* (001)-oriented Ca₂NiSn₂ surface in No. 12, outermost layer Ca, subsurface Sn: r2SCAN WF 3.29 eV
* (101̄1)-oriented Sr₃Te₂S surface in No. 164, outermost layer a half-occupied layer of S, subsurface Sr: r2SCAN+rVV10 change in distance of the outermost S atoms from the slab midplane on relaxation -0.36 Å
* ordered Hf₀.₅Zr₀.₅O₂ in No. 7, pair made of yttrium substituting for zirconium and tantalum substituting for hafnium, ordered arrangement of the alloy atoms: HSE06 (remark: some electrons of Ta_Hf–Y_Zr(-5) may be the host's own; Ta_Hf–Y_Zr(-5) may not be converged; some electrons of Ta_Hf(-4) may be the host's own) binding energy of the complex (> 0 is attractive) for (Ta_Hf–Y_Zr)⁵⁻ from Ta_Hf⁴⁻ + Y_Zr⁻ -0.37 eV
* Y₂O₃, diffusion of interstitial sulfur, bixbyite, q=+2: HSE06 (remark: this method missed its lab check) migration energy E_m for 3D transport 1.28 eV
* ferroelectric orthorhombic HfO₂, pair made of zirconium substituting for hafnium and titanium substituting for hafnium: HSE06 (remark: the host may rearrange around Ti_Hf(+2)) binding energy of the complex (> 0 is attractive) for (Ti_Hf–Zr_Hf)²⁺ from Ti_Hf²⁺ + Zr_Hf⁰ 0.00 eV
* alpha-LaB₃O₆, boron-site vacancy, Wyckoff site 4e at 0, 0.78, 0.25, growth conditions giving the lowest defect formation energy: r2SCAN with HSE06 band edges (remark: further charges may be stable) formation energy E_f of the defect with charge -3 for a Fermi level at the top of the valence band 11.44 eV
* CsLaP4O12 in P21, (100) surface, ending in O over half a plane of O and PO, from the bulk band edges: HSE06 electron affinity χ 2.11 eV
* Mg₃Se₂S in No. 9, sulfur interstitial, in the growth regime where the defect forms most readily: r2SCAN+rVV10 with HSE06 band edges (remark: further charges may be stable) formation energy for E_F in the middle of the band gap 1.84 eV
* Cu₂O in No. 224, copper divacancy: HSE06 total magnetization for charge state q = 0 2 μB, total magnetization for charge state q = -2 0 μB
* Nb4AlC3 in P63/mmc, dilute O solute on C's site: r2SCAN (remark: with a chemical potential of -1.01 eV for the replaced atom) enthalpy of dissolution of the solute from its elemental form -3.46 eV
* BaCa2Te3 in P-3m1, (10-12) surface, ending in Te over BaCa2Te, from the bulk band edges: r2SCAN+rVV10 ionization potential 4.62 eV
* BaSi in Cmcm, (010) surface, ending in Ba over Si: r2SCAN surface energy 0.30 J/m²
* (001)-oriented BaSr₂TiO₅ surface in No. 71, outermost layer Sr, subsurface 2 O, from the bulk band edges: r2SCAN electron affinity χ -1.06 eV
* CsTmZnTe₃ in No. 63, barium substituting for cesium: HSE06 (remark: further charges may be stable; 4f levels left out) (+/-) thermodynamic transition level above the valence band edge 1.97 eV, (+/-) thermodynamic transition level below the conduction band edge 0.11 eV
* Th₈Tc₃Te₄S in No. 166, neutral tellurium-site vacancy, 9e (0.5, 0, 0), Te-rich environment: r2SCAN+rVV10 ΔE_f 3.69 eV
* Cu₂MgSnTe₄ in No. 121, fluorine substituting for tellurium: r2SCAN+rVV10 with HSE06 band edges (remark: further charges may be stable) (+/-) thermodynamic transition level above the valence band edge 0.34 eV, (+/-) thermodynamic transition level below the conduction band edge 0.59 eV
* pyrochlore Y₂Ge₂O₇ in No. 227, yttrium interstitial: r2SCAN with HSE06 band edges (remark: further charges may be stable) (3+/2+) thermodynamic transition level above the valence band edge 3.11 eV, (3+/2+) thermodynamic transition level below the conduction band edge 2.08 eV, (2+/+) thermodynamic transition level above the valence band edge 3.65 eV, (2+/+) thermodynamic transition level below the conduction band edge 1.54 eV, (+/0) thermodynamic transition level above the valence band edge 5.17 eV, (+/0) thermodynamic transition level below the conduction band edge 0.02 eV
* MgSeO₃ in No. 62, nitrogen substituting for oxygen, Wyckoff position 4c at (0.07, 0.25, 0.82), growth conditions giving the defect its lowest formation energy: r2SCAN with HSE06 band edges formation energy E_f of the defect with charge +1 for a Fermi level at the top of the valence band 3.36 eV, formation energy E_f of the defect with charge 0 for a Fermi level at the top of the valence band 3.87 eV, formation energy E_f of the defect with charge -1 for a Fermi level at the top of the valence band 6.08 eV
* La2AgP2O in C2/m, C on O's site, in the growth that favours it most: r2SCAN with HSE06 band edges (remark: further charges may be stable) formation energy E_f of the defect with charge +2 for a Fermi level at the top of the valence band 4.73 eV, formation energy E_f of the defect with charge -1 for a Fermi level at the top of the valence band 3.96 eV, formation energy E_f of the defect with charge -2 for a Fermi level at the top of the valence band 4.14 eV
* (011̄8)-oriented CdGaSbS surface in No. 160, outermost layer GaSb, subsurface CdS and, on the other side, outermost layer CdS, subsurface GaSb: r2SCAN+rVV10 mean surface energy γ 0.60 J/m², isotropic part of the mean tensile surface stress 0.5 N/m
* (0001)-oriented YNiP surface in No. 194, outermost layer a half-occupied layer of Y, subsurface NiP: r2SCAN WF 2.63 eV
* GaP, oxygen substituting for phosphorus: HSE06 (+/0) thermodynamic transition level above the valence band edge 1.34 eV, (+/0) thermodynamic transition level below the conduction band edge 0.93 eV, (0/-) thermodynamic transition level above the valence band edge 1.75 eV, (0/-) thermodynamic transition level below the conduction band edge 0.52 eV; vs expt.: GaP (F-43m): defect level above the valence band = 1.453 eV (for O, donor, first electron, P site, optical threshold from valence band to 1S(A1), optical absorption threshold), defect level below the conduction band = 0.897 eV (for O, deep donor)
* Ni3Cu in C2/m, (100) surface, ending in 2 Ni over NiCu: r2SCAN WF 4.86 eV
* (001)-oriented X2-Lu₂SiO₅ surface, outermost layer Lu, subsurface O: r2SCAN change in distance of the outermost Lu atoms from the slab midplane on relaxation -0.43 Å
* VO(S₂O₇)(SO₄) in No. 2, (011̄) facet, outermost layer O, subsurface 2 O, S, O, VO, O, O, O and S: r2SCAN+rVV10 direction-averaged surface stress (tensile positive) 0.1 N/m
* Ba₃Hf₂O₇ in No. 139, hafnium interstitial: DD-RSH-CAM (4+/2+) thermodynamic transition level above the valence band edge 5.26 eV, (4+/2+) thermodynamic transition level below the conduction band edge 1.15 eV
* (100)-oriented Ca₂Pt₂Al surface in No. 15, outermost layer Ca, subsurface Pt: r2SCAN WF 3.20 eV
* (112̄)-oriented La₅Ir₂O₁₂ surface in No. 12, outermost layer O, subsurface IrO₄: r2SCAN surface energy 0.84 J/m²
* Ca₂LaNbO₆ in No. 7, calcium-on-lanthanum antisite defect: HSE06 (remark: further charges may be stable) (+/-) thermodynamic transition level above the valence band edge 0.82 eV, (+/-) thermodynamic transition level below the conduction band edge 4.28 eV
* (111)-oriented Sc₂Ni surface in No. 227, outermost layer 3 Sc, subsurface Ni: r2SCAN WF 3.05 eV
* (100)-oriented half-Heusler TiIrSb surface in No. 216, outermost layer a half-occupied layer of Ir, subsurface TiSb: r2SCAN WF 3.97 eV
* BaZnCl4 in Pbcn, (001) surface, ending in Cl over Cl and BaZn, from the bulk band edges: HSE06 ionization potential 8.68 eV